orthorhombic AgInHfS3 (space group Cmcm) | r2SCAN | dNN(Ag–S): 2.50 Å | dNN(Hf–S): 2.53 Å | dNN(In–S): 2.66 Å
orthorhombic K4Mg2SnGe (space group Amm2) | r2SCAN | dNN(Mg–Ge): 2.60 Å | dNN(Mg–Sn): 2.78 Å | dNN(K–K): 3.64 Å | dNN(K–Ge): 3.71 Å
monoclinic C14H10Au2CuN6 (space group P21/c) | r²SCAN+rVV10 | dNN(C–H): 1.08 Å | dNN(C–N): 1.16 Å | dNN(Au–C): 1.97 Å | dNN(Cu–N): 1.97 Å
monoclinic Y5O4(SeO3)2Br3 (space group C2/m) | r2SCAN | dNN(Se–O): 1.66 Å | dNN(Y–O): 2.19 Å | dNN(Y–Br): 2.99 Å
monoclinic NaPuCl5 (space group C2/c) | r²SCAN+rVV10 | dNN(Pu–Cl): 2.60 Å | dNN(Na–Cl): 2.81 Å
orthorhombic SrPd2In3 (space group Cmcm) | r2SCAN | dNN(Pd–In): 2.69 Å | dNN(Sr–In): 3.43 Å
tetragonal Rb2VF5 (space group P4/mmm) | r²SCAN+U | dNN(V–F): 1.91 Å | dNN(Rb–F): 2.97 Å
monoclinic C16H15FN2Pd (space group C2/c) | r²SCAN+rVV10 | dNN(H–C): 1.08 Å | dNN(N–C): 1.34 Å | dNN(C–C): 1.38 Å | dNN(Pd–C): 1.96 Å | dNN(H–F): 1.99 Å
tetragonal Co3AuAl4 (space group P4/mmm) | r2SCAN | dNN(Co–Al): 2.47 Å | dNN(Au–Al): 2.62 Å
orthorhombic Zr4PdAg (space group Cmmm) | r2SCAN | dNN(Zr–Ag): 2.96 Å | dNN(Zr–Pd): 2.96 Å
Zr4Ru (space group I4/m) | r2SCAN | dNN(Zr–Ru): 2.82 Å
Cu3BrF4 (space group C2/c) | r2SCAN | dNN(Cu–F): 1.93 Å | dNN(Cu–Br): 2.41 Å
Cu4Au2Al (space group Cmmm) | r2SCAN | dNN(Cu–Cu): 2.48 Å | dNN(Cu–Al): 2.57 Å | dNN(Cu–Au): 2.63 Å
ScAu6Zn8 (space group R-3) | r2SCAN | dNN(Au–Zn): 2.54 Å | dNN(Sc–Au): 2.76 Å
triclinic LiCaCu2Cl6 (space group P-1) | r²SCAN+U | dNN(Cu–Cl): 2.23 Å | dNN(Li–Cl): 2.49 Å | dNN(Ca–Cl): 2.67 Å
KMn2Ti2O7 (space group Imm2) | r²SCAN+U | dNN(Ti–O): 1.76 Å | dNN(Mn–O): 1.98 Å | dNN(K–O): 2.80 Å